Simulation summary

[HISS + one-dimensional multiphonon theory with HSE06 coupling] AlN, B–vacancy defect pair (B_Al–Vac_N), total spin moment of 0 μB in the +1 charge state and 1 μB in the 0 charge state (remark: other routes probably dominate; such values missed their lab check badly, and real capture can be far faster): direct nonradiative multiphonon electron capture cross section at T = 300 K, initial charge state +1 = 3.7e-17 cm²
[r²SCAN] amorphous indium-zinc oxide (1:5 In:Zn), O atom (bonded to 2 In and 2 Zn; 3.78 Å from the defect) at two interstitial H from a split H2 (charge 0; as one H on metal and a hydroxyl; the metals nearest to either H are Zn at 1.6 Å, Zn at 2.4 Å, Zn at 2.5 Å, In at 2.6 Å and In at 2.7 Å) (remark: not checked against measurements; a learned potential made the glass; includes a lasting rearrangement of the glass; with the core hole its sign may differ): initial-state O 1s core-level binding energy shift relative to the O average in the defect-free film = 0.33 eV, O 1s binding energy shift in the initial-state approximation, relative to the same atom without the defect = 0.08 eV
[LC-ωPBE-D3(BJ)/SMD//B3LYP-D4] aqueous cleavage of the B-O bond of B(OH)2-OPO(OH)2 (a cluster model of borophosphosilicate glass) by H3PO4, with 3 extra explicit water molecules and 1 M etchant, via an associative route (remark: this method missed its lab check): relative Gibbs energy of the post-reaction complex (25 °C, separated reactants as zero) = -1.6 kJ mol⁻¹
[r²SCAN molecular dynamics] wurtzite-phase ZnO (10-10), bare prior to replacing O with 2 F (6.0 per square nanometre), recoil ejection of ZnF from the surface, one trajectory at a recoil energy of 12.09 eV, collective outward-normal kick to ZnF including bridging ligands, 1 Zn-O, 2 Zn-F and 1 F-Zn surface bonds, Zn 0.75 Å below the highest atom, 1.34 nm² cell, 0 K, departing species defined as the kicked atoms and any ligands hanging on them, excluding any that split off (remark: may be off, as the trajectory didn't conserve energy well): sphere-projected magnetic moment of the leaving fragment at 9.93 fs = 0.00 μB, sphere-projected magnetic moment of the leaving fragment at 20.69 fs = 0.00 μB, sphere-projected magnetic moment of the leaving fragment at 31.98 fs = 0.00 μB, sphere-projected magnetic moment of the leaving fragment at 44.39 fs = 0.00 μB, sphere-projected magnetic moment of the leaving fragment at 58.72 fs = 0.00 μB, sphere-projected magnetic moment of the leaving fragment at 73.52 fs = 0.00 μB
[G0W0@ωB97X-D3(BJ)//ωB97X-D3(BJ)] gaseous MoCl4(NCMe), name: (acetonitrile)tetrachloromolybdenum (remark: not checked against measurements): binding energy of occupied level 19 counted down from the HOMO, degenerate levels counted once = 24.5 eV, binding energy of occupied level 20 counted down from the HOMO, degenerate levels counted once = 26.3 eV, binding energy of occupied level 21 counted down from the HOMO, degenerate levels counted once = 30.5 eV
[HSE06 on r²SCAN geometries] amorphous In-Ga-Zn-O (In:Ga:Zn = 2:3:1), O atom (bonded to 1 In and 2 Ga; 3.40 Å from the defect) at an O vacancy (charge 0; the missing O was bonded to 1 In and 2 Ga; nearest metals Ga at 1.6 Å, In at 1.7 Å, Ga at 2.8 Å, Ga at 3.2 Å and Ga at 3.6 Å) (remark: such values missed their lab check; a learned potential made the glass; includes a lasting rearrangement of the glass): ¹⁷O quadrupole coupling constant (C_Q) = 4.52 MHz
[harmonic transition-state theory on r²SCAN+rVV10//rev-vdW-DF2] the reaction (CH3)2NNH2* → CH3N(CH2)NH2* + H* on Ir(111) precovered with 1.9 (EtCp) per nm², 1.61 nm² cell (remark: the same calculation in rev-vdW-DF2 missed its lab check on clean surfaces' barriers; may be too fast, as any rise to the separated fragments isn't counted): decadic logarithm of the forward rate coefficient in s⁻¹ at 200 °C = 6.5, decadic logarithm of the forward rate coefficient in s⁻¹ at 300 °C = 7.6, decadic logarithm of the forward rate coefficient in s⁻¹ at 400 °C = 8.3
[binary-encounter-Bethe (BEB) theory on G0W0 levels//ωB97X-D3(BJ)] gaseous W(CO)4(SMe2), name: tetracarbonyl(dimethyl sulfide)tungsten (remark: not checked against measurements): total ionisation cross section σ_ion for 50 eV electrons = 27.4 Å², total ionisation cross section σ_ion for 70 eV electrons = 29.2 Å², total ionisation cross section σ_ion for 100 eV electrons = 28.7 Å², total ionisation cross section σ_ion for 200 eV electrons = 23.2 Å², total ionisation cross section σ_ion for 500 eV electrons = 13.8 Å², total ionisation cross section σ_ion for 1000 eV electrons = 8.45 Å²
[r²SCAN on r²SCAN+rVV10 geometries] amorphous ZnSnO3, reaction Zn-O + H2 → Zn-H + H-O of one molecule with one Zn-O bond, at one 1.88 Å bond picked for a low product, with the attacked Zn bonded to 4 O, and the leaving O to 3 Zn at angles of 97° and 101° to the bond (remark: the same calculation in r2SCAN+rVV10 missed its lab check on reaction energies; a learned potential made the glass; other bonds change too; the search is unsure in glasses with a metal; reducing the cations instead may be far more favourable; the molecule falls apart with no barrier): reaction energy relative to the gas-phase molecule and the pristine glass (negative = exothermic) = 0.35 eV
[rev-vdW-DF2] chlorine transfer from adsorbed Ta(CH3)Cl2 to the N-terminated ε-TaN(10-11) surface to form adsorbed Ta(CH3)Cl (remark: this method puts whole depositions too far uphill): reaction energy E_rxn, non-interacting separate adsorbates = -0.55 eV
[HSE] interstitial H near the interface of SiO2 on relaxed Si0.25Ge0.75(001), 0.4 Å deep in Si0.25Ge0.75 from interface 1, bonded to 2 Si in the +1 charge state and to 1 Si in the -1 state (remark: one site in one model; its rebonding leaves an atom further out short of a bond): net spin moment, q = -1 = 0.00 μB, d(H–Si), shortest bond of the H atom, q = -1 = 1.520 angstrom, partial charge of the hydrogen atom from intrinsic atomic orbitals, charge state -1 = -0.19 e
[r²SCAN on HSE06 geometries] rutile GeO2, Fe on the Ge site, charge 0, spin 1, about D2h symmetry, nucleus: O with 3 Ge at 1.88 to 1.91 Å, 3.93 Å from the atom with the most spin, mean of 8 alike (remark: in a test radical the isotropic part was over 25% off the all-electron value): ¹⁷O isotropic hyperfine coupling constant = -0.50 MHz, ¹⁷O anisotropic hfi parameter (A∥ − a)/2 = -0.39 MHz
[HSE06 ΔSCF on r²SCAN+rVV10 geometries] pristine α-Al2O3(0001), Co atom (bonded to 5 C and Co, and to Al of the surface) of intact adsorbed dicobalt hexacarbonyl tert-butylacetylene, adsorption density 0.73 nm⁻² (remark: not checked against measurements; a bond of the surface opens; less sure, as electrons probably drifted into a level that the hole pulls down; less sure for a transition metal in a compound): core-level Co 2p3/2 binding-energy shift (relative to Co bonded to 5 C and Co in gaseous CCTBA) = 0.45 eV
[r²SCAN+rVV10 on r²SCAN geometries] extra Mn atom in organosilicate glass (SiCOH) with CH2 as a quarter of its bridges, charge: +1, configurational average over supercells (remark: not checked against measurements; the glass is a bond-switching model; an electronic state is unsure; a lower path may be missing): effective migration barrier over 10 Å, measured from the lowest site = 0.86 eV
[r²SCAN] amorphous In-Ga-Zn-O (In:Ga:Zn = 1:4:1), O atom (bonded to 1 In and 2 Ga; 2.45 Å from the defect) at an O vacancy (charge +2; the missing O was bonded to 2 In and 1 Ga; nearest metals In at 2.3 Å, Ga at 2.7 Å, In at 2.8 Å, Ga at 3.1 Å and Ga at 3.3 Å) (remark: such values missed their lab check; a learned potential made the glass): ¹⁷O quadrupole coupling constant (C_Q) = 6.12 MHz, asymmetry ηQ of the quadrupole coupling tensor = 0.27
[optB88-vdW//rev-vdW-DF2] the reaction W(CH3)6* → W(CH2)(CH3)5* + H* on Si-terminated tetragonal WSi2(112) precovered with 6.4 Cl per nm², 1.24 nm² cell (remark: the same calculation in rev-vdW-DF2 missed its lab check on clean surfaces' barriers; the surface itself rearranges; an adsorbed state may be short-lived; only a state on top of the layer, and a chemisorbed one may have been missed; the layer has a lower arrangement that the search missed; the layer rearranges into a higher form than its reference, and a lower one may exist; may include a further rebuilding of the surface; only an estimate, as no saddle converged): forward activation barrier from the adsorbed reactant = 1.11 eV
[TASK] Y-on-Hf substitutional defect near the amorphous HfO2/amorphous InGaZn4O7 heterointerface, interface 1, depth 0.7 Å into a-HfO2, 5 oxygen neighbors (remark: one site in one model; involves a charge at which the stack's own anions bond to each other; the same calculation in HSE06 missed its lab check): defect level (+1/-1) above EV of a-InGaZn4O7 = 0.64 eV
[r²SCAN] tantalum impurity at the CSL Σ3 (111)[1-10] symmetric tilt boundary in face-centred cubic rhodium, solute swapped for a Rh atom 2.2 Å from the plane of the boundary, one per 0.75 nm² of boundary area (remark: this method missed its lab check): E_seg relative to a substitutional site in bulk Rh (negative if bound) = -0.08 eV
[HSE] 4H-SiC, Al–Be defect pair (Al_Si–Be_Si), 4H polytype, charge -1, spin 1, on the hexagonal site of Si and the hexagonal site of Si, about C1 symmetry, nucleus: C with 3 Si at 1.85 to 1.87 Å and 1 Al at 2.01 Å, 5.46 Å from the atom with the most spin (remark: the ground state is unsure): A_iso(¹³C) = 7.31 MHz, ¹³C anisotropic hyperfine parameter b (A∥ = a + 2b) = 5.74 MHz, Voronoi spin population of the atom = 0.108 electrons, PAW-sphere s spin population of the atom = 0.004 electrons, Np↑ − Np↓ in the atom's PAW sphere = 0.065 electrons
[HSE06 band edges on the r²SCAN+rVV10 line-up] a shorted capacitor of tetragonal (P4mm) BaTiO3 (001) on SrO-ended SrRuO3(001) and under Al(001), 17 cation planes thick, ending in TiO2, cubic perovskite SrRuO3 and fcc Al strained to fit the film, abrupt single-domain model, polarized away from the top interface, reached by spontaneous reversal from the opposite polarity (remark: this method missed its lab check; an electrode reconstructed; carriers spilled into the film in r2SCAN+rVV10, so barriers and fields reflect a pinned band edge, not the interface): φBn at the interface where P points from the electrode into the film = 0.07 eV, φBn at the interface where P points from the film into the electrode = 0.50 eV, hole Schottky barrier height with polarization pointing away from the interface = 3.27 eV, hole Schottky barrier height with polarization pointing toward the interface = 2.84 eV
[r²SCAN+rVV10] hydroxylated α-cristobalite SiO2(101) (single silanols, 4.9 OH/nm²), band of the rock of CH3 bonded to N (mixed with the antisymmetric deformation of CH3 bonded to N; the highest in wavenumber of 3 such; 3 modes per cell) at the reacting site after the step B-O-H* + Hf(NMe2)4 → B-O-Hf(NMe2)3* + HNMe2 (earlier: BCl3 binds at O-H and loses Cl as HCl, then H2O replaces the grafted group's Cl with OH, releasing HCl (twice)), 1.6 nm² per periodic cell (remark: such values missed their lab check in r2SCAN+rVV10; the product may have lower forms): lowest harmonic frequency in the band = 1273 1/cm, ω_harm (highest mode of the band) = 1279 1/cm
[HSE] O vacancy with added H near the interface of Al2O3 on GaAs(001) terminated by As, depth 1.8 Å into a-Al2O3 above interface 1, the upper GaAs(001) face with As termination (remark: one site in one model; not checked against measurements): ΔE_rxn for passivation at EF = (EC + EV)/2 of GaAs (molecular H2 reservoir, negative = exothermic) = -0.12 eV
[PW6B95-D3(BJ)//ωB97X-D3(BJ)] gas-phase addition Mo((CH3)3CN)2(N(CH3)2)2 + HCl → Mo((CH3)3CNH)((CH3)3CN)(N(CH3)2)2Cl (remark: not checked against measurements): reaction enthalpy ΔHr (298 K) = -84.6 kJ mol⁻¹
[PBEsol ΔSCF on r²SCAN+rVV10 geometries] fluorinated (-111) surface of monoclinic HfO2 with 18.3 F atoms per nm², O atom (bonded to C; one of 5 alike) of intact adsorbed W(CO)6, adsorption density 0.76 nm⁻² (remark: its lab check passed, but had no case like this; the surface is metastable, as it has a lower form; a bond of the surface opens): O 1s binding energy (referenced to the vacuum level of the adsorbate-free surface, calibrated to one measured line) = 539.58 eV, O 1s core-level shift with respect to the substrate line = 1.75 eV